## CuAgSb (No. 129)
DFT (r2SCAN) results
density of states within about 0.2 eV of the Fermi level: 0.335 states/eV per atom